Within rev-vdW-DF2, an ordered monolayer of the sulfonic acid C4H10O3S (R-SO3H → RSO3* + H*, R = butyl, H* on a surface anion) on unmodified HfO2(001) in the monoclinic phase (remark: this kind of calculation missed its lab check; at one density or more, includes a rearrangement of the surface) is found to have an optimal packing density in terms of energy per molecule, comparing 2.53 and 3.79 of 2.53 molecules/nm².

Within r²SCAN+rVV10 on rev-vdW-DF2 geometries, an ordered monolayer of the carboxylic acid C13H23F3O2 (R-COOH → RCOO* + ½ H2, R = 12,12,12-trifluorododecyl) on bare Ru(0001) (remark: this kind of calculation missed its lab check) is found to have a SAM packing density with the lowest energy per adsorbate (3.17 vs 3.97 vs 4.54) of 4.54 molecules/nm².

Within rev-vdW-DF2, an ordered monolayer of the alkyne C6H10 (R-C≡CH → RCC* + ½ H2, R = butyl) on adsorbate-free Mo(110) surface (remark: this kind of calculation missed its lab check) is found to have a SAM packing density with the lowest energy per adsorbate (3.58 vs 4.09 vs 4.77) of 3.58 molecules/nm².

Within optB88-vdW on rev-vdW-DF2 geometries, an ordered monolayer of the thiol C11H24S (R-SH → RS* + ½ H2, R = undecyl) on adsorbate-free Cu(100) surface (remark: this kind of calculation missed its lab check; without the metal adatoms that real thiolates bind) is found to have a SAM packing density with the lowest energy per adsorbate (3.94 vs 4.51 vs 5.26) of 5.26 molecules/nm².

An ordered monolayer of the thiol C12H23F3S (R-SH → RS* + H*, R = 12,12,12-trifluorododecyl, H* on a surface anion) on pristine α-Al2O3(0001) was studied in BEEF-vdW on rev-vdW-DF2 geometries (remark: this kind of calculation missed its lab check; at one density or more, includes a rearrangement of the surface; at one density or more, a surface atom has sunk, which raises the work function, and another form may be as low), where its SAM packing density with the lowest energy per adsorbate (2.56 vs 3.41 vs 3.83) equals 3.41 molecules/nm².

An ordered monolayer of the phosphonic acid C6H7O3P (R-PO(OH)2 → RPO3H* + ½ H2, R = phenyl) on adsorbate-free W(110) surface was studied in rev-vdW-DF2 (remark: this kind of calculation missed its lab check), where its SAM packing density with the lowest energy per adsorbate (3.54 vs 4.04 vs 4.72) equals 4.72 molecules/nm².

An ordered monolayer of the sulfonic acid C10H5F17O3S (R-SO3H → RSO3* + H*, R = 1H,1H,2H,2H-perfluorodecyl, H* on a surface anion) on unmodified WO3(001) in the monoclinic phase was studied in BEEF-vdW on rev-vdW-DF2 geometries (remark: this kind of calculation missed its lab check; at one density or more, protons moved, so the layer isn't quite the equation's product), where its optimal packing density in terms of energy per molecule, comparing 1.84 and 3.69 equals 3.69 molecules/nm².

Within optB88-vdW on rev-vdW-DF2 geometries, an ordered monolayer of the amine C8H19N (R-NH2 → RNH2*, R = octyl) on bare TiN(100) (remark: this kind of calculation missed its lab check) is found to have a SAM packing density with the lowest energy per adsorbate (3.2 vs 3.74 vs 4.48) of 3.20 molecules/nm².

Within rev-vdW-DF2, an ordered monolayer of the alkyne C6H10 (R-C≡CH → RCC* + ½ H2, R = butyl) on bare Co(0001) (remark: this kind of calculation missed its lab check) is found to have a SAM packing density with the lowest energy per adsorbate (3.81 vs 4.76 vs 5.44) of 4.76 molecules/nm².

An ordered monolayer of the thiol C12H26S (R-SH → RS* + H*, R = dodecyl, H* on a surface anion) on bare rutile TiO2(110) was studied in r²SCAN+rVV10 on rev-vdW-DF2 geometries (remark: this kind of calculation missed its lab check; sensitive to the slab's thickness; at one density or more, not every molecule is bonded to the surface; at one density or more, protons moved, so the layer isn't quite the equation's product), where its SAM packing density with the lowest energy per adsorbate (2.61 vs 3.49 vs 5.23) equals 3.49 molecules/nm².

Within BEEF-vdW on rev-vdW-DF2 geometries, an ordered monolayer of the thiol C8H18S (R-SH → RS* + H*, R = octyl, H* on a surface anion) on adsorbate-free Cu2O(111) (remark: this kind of calculation missed its lab check; a non-stoichiometric surface may be more stable; at one density or more, the molecules pull a cation off the surface, and may etch it; at one density or more, includes a rearrangement of the surface) is found to have an optimal packing density in terms of energy per molecule, comparing 3.23 and 4.84 of 3.23 molecules/nm².